tetragonal CsHfF$_{5}$ [P4/mmm, tetragonal] | DFT-r2SCAN | density ρ 4.45 g/cm3 | energy relative to the most stable decomposition products 64 meV per atom | cohesive energy 5.44 eV/atom
orthorhombic CaCd$_{2}$ [Imma, orthorhombic] | DFT-r2SCAN | density ρ 5.64 g/cm3 | energy relative to the most stable decomposition products -41 meV per atom | cohesive energy 1.78 eV/atom | total density of states (TDOS) at E$_{F}$ 0.58 per eV per atom
AuRbTe$_4$Y$_2$ [Cmcm] | DFT-r2SCAN | density ρ 6.06 g/cm3 | energy relative to the most stable decomposition products 42 meV per atom | cohesive energy 4.02 eV/atom
hexagonal La$_{2}$CI [P6$_{3}$/mmc, hexagonal] | DFT-PBEsol | density ρ 6.66 g/cm3 | total density of states (TDOS) at E$_{F}$ 0.51 per eV per atom